DFT results

Within Boltzmann equation in PET-OMat, on a structure that the potential relaxed and DFT didn't, cubic Ni1 Ti2 in No. 227 (temperature: 300) (remark: without scattering by electrons or spins; metallic, and in good metals electrons carry most of the heat; the lattice part leaves out scattering by electrons, so may be too high) is found to have a MLIP-BTE ⟨κ_lat⟩ at room temperature of 2.01 W/mK, a maximum directional lattice thermal conductivity κ_lat at room temperature (BTE with MLIP force constants) of 2.01 W/mK, a LTC in the most thermally resistive direction at room temperature from the phonon Boltzmann equation with MLIP force constants of 2.01 W/mK, a lattice thermal conductivity anisotropy ratio κ_max/κ_min at room temperature (BTE, machine-learned potential) of 1.00, a direction-averaged LTC in the isotopically pure limit at room temperature (MLP-based phonon BTE) of 2.03 W/mK and a κL along a at room temperature (MLIP, BTE) of 2.01 W/mK.

SrBi2O6 in P-31m (temperature: 300) was studied in Boltzmann equation in PET-MAD, on a structure that the potential relaxed and DFT didn't, where its MLIP-BTE ⟨κ_lat⟩ at room temperature equals 6.40 W/mK, its maximum directional lattice thermal conductivity κ_lat at room temperature (BTE with MLIP force constants) equals 7.65 W/mK, its LTC in the most thermally resistive direction at room temperature from the phonon Boltzmann equation with MLIP force constants equals 3.91 W/mK, its lattice thermal conductivity anisotropy ratio κ_max/κ_min at room temperature (BTE, machine-learned potential) equals 1.96, its direction-averaged LTC in the isotopically pure limit at room temperature (MLP-based phonon BTE) equals 6.41 W/mK and its MLIP-BTE average phonon linewidth normalized by frequency at room temperature equals 1.22 %.